First-principles data

With DFT (r2SCAN), we obtain for Bi migration by the vacancy mechanism in ZrN (Fm-3m) (on N's site, paired with a vacancy of N) a Bader charge of Bi (at the transition state) of -1.35 e, a magnetic moment of Bi (at the transition state) of 0 μB, a relaxation volume (at the transition state) of 35.1 Å³, a shortest Bi-Zr distance (at the transition state) of 2.57 Å and a shortest Bi-N distance (at the transition state) of 3.04 Å.
Calculations on vacancy-mediated Bi diffusion in RuAl (No. 221) (replacing ruthenium, with a ruthenium-site vacancy as its partner) with DFT (r2SCAN) yield a Bader charge of Bi (at the transition state) of -0.55 e, a magnetic moment of Bi (at the transition state) of 0 μB, a relaxation volume (at the transition state) of 15.2 Å³, a shortest Bi-Al distance (at the transition state) of 2.81 Å and a shortest Bi-Ru distance (at the transition state) of 2.86 Å.